First-principles data

At the GGA-PBE level, PFeO3 in P4mm (under 5 GPa) shows a density of states within about 0.2 eV of the Fermi energy of 0.173 states/eV per atom, a spin polarization near the Fermi level of -17.43 % and a maximum atom-resolved spin moment of 3.807 μB.

According to r²SCAN, NbCr in Cmmm has a density of states within about 0.2 eV of the Fermi energy of 0.743 states/eV per atom and a Fermi-surface average of v_F of 5.912 10⁵ m/s.

At the MS2 level, ordered Si0.5Ge0.5 in P6_3/mmc shows a density of states within about 0.2 eV of the Fermi energy of 0.334 states/eV per atom and a Fermi-surface average of v_F of 11.94 10⁵ m/s.

At the GGA-PBE level, HfTa2NbC4 in Cmmm (uniaxial [100] strain of -1.5%) shows a density of states within about 0.2 eV of the Fermi energy of 0.317 states/eV per atom, a ΔE vs. the undeformed cell of 3.810 meV/atom and a σ_uniaxial (tensile > 0) of -7.304 GPa.

At the GGA-PBEsol level, ordered Hf0.5Ti0.5B in Pmc2_1 (uniaxial [100] strain of +2%) shows a density of states within about 0.2 eV of the Fermi energy of 0.502 states/eV per atom, a ΔE vs. the undeformed cell of 6.618 meV/atom and a σ_uniaxial (tensile > 0) of 9.063 GPa.

At the GGA-PBE level, Fe2Ni3Ag3 in P4mm shows a density of states within about 0.2 eV of the Fermi energy of 1.196 states/eV per atom and a maximum atom-resolved spin moment of 3.024 μB.

According to revTPSS, Ge7C in P3m1 (remark: doubtful) has a density of states within about 0.2 eV of the Fermi energy of 0.082 states/eV per atom.

At the LDA level, SnCSi6 in R3m shows a density of states within about 0.2 eV of the Fermi energy of 0.102 states/eV per atom.

At the GGA-PBE level, Cr2VAs2I2 in C2/m shows a density of states within about 0.2 eV of the Fermi energy of 0.237 states/eV per atom, a spin polarization near the Fermi level of 88.99 % and a maximum atom-resolved spin moment of 3.694 μB.

At the GGA-PBE level, MnFePd3Ni3 in P4mm (-1% biaxial strain in the (001) plane) shows a density of states within about 0.2 eV of the Fermi energy of 0.677 states/eV per atom, a spin polarization near the Fermi level of -36.73 % and a maximum atom-resolved spin moment of 3.661 μB.

At the GGA-PBE level, Li2IrOsO6 in R-3 ((0001) biaxial strain, ε = -2%) shows a density of states within about 0.2 eV of the Fermi energy of 0.442 states/eV per atom, a ΔE vs. the undeformed cell of 5.986 meV/atom and a ⟨σ_∥⟩ (tension positive) of -4.544 GPa.

According to AM05, In3AlNSb3 in Pmm2 ((001) biaxial strain, ε = -1%) has a density of states within about 0.2 eV of the Fermi energy of 0.244 states/eV per atom.

At the LDA level, Au3Zn3SnGe in Pm shows a density of states within about 0.2 eV of the Fermi energy of 0.312 states/eV per atom.

According to PBE+D3(BJ), TaSn2S4Se2 in P3m1 (on the lattice of VSn2S4Se2) has a density of states within about 0.2 eV of the Fermi energy of 0.252 states/eV per atom.

According to GGA-PBE, Nb4CN3 in P-3m1 has a density of states within about 0.2 eV of the Fermi energy of 0.309 states/eV per atom.

According to PBE+D3(BJ)-ATM, NbAs in P-6m2 has a density of states within about 0.2 eV of the Fermi energy of 0.193 states/eV per atom, a shear modulus (VRH average) of 105.4 GPa, a Young's modulus (Voigt–Reuss–Hill average) of 262.8 GPa, an elastic stiffness coefficient c11 of 239.1 GPa, an elastic stiffness coefficient c12 of 101.7 GPa and an elastic stiffness coefficient c13 of 141.8 GPa.

At the GGA-PBEsol level, CoNiGe2 in Pmm2 (cell parameters taken from CoNiSn2) shows a density of states within about 0.2 eV of the Fermi energy of 0.683 states/eV per atom, a Fermi-surface average of v_F of 2.440 10⁵ m/s, a spin polarization near the Fermi level of -56.41 % and a maximum atom-resolved spin moment of 0.753 μB.

According to GGA-PBE, MoCoSi in F-43m has a density of states within about 0.2 eV of the Fermi energy of 1.254 states/eV per atom, a Fermi-surface average of v_F of 1.870 10⁵ m/s and a maximum atom-resolved spin moment of 0.341 μB.

At the GGA-PBEsol level, ZrNbSi2 in Pmc2_1 shows a density of states within about 0.2 eV of the Fermi energy of 0.475 states/eV per atom.

At the r²SCAN level, GeSi4C in P3m1 shows a density of states within about 0.2 eV of the Fermi energy of 0.114 states/eV per atom.

At the GGA-PBEsol level, ordered Zr0.5Ti0.5TaSi2 in Pmmm (under 1.5 GPa) shows a density of states within about 0.2 eV of the Fermi energy of 0.485 states/eV per atom.

At the PBE+D3(BJ) level, YIn2Bi2As in P-6m2 shows a density of states within about 0.2 eV of the Fermi energy of 0.066 states/eV per atom.

At the r²SCAN level, HfZr in P-6m2 shows a density of states within about 0.2 eV of the Fermi energy of 0.756 states/eV per atom and a Fermi-surface average of v_F of 3.720 10⁵ m/s.

According to GGA-PBEsol, ordered Ru2Sb0.5P0.5 in P4mm (cell parameters taken from Ru4AsP) has a density of states within about 0.2 eV of the Fermi energy of 0.850 states/eV per atom.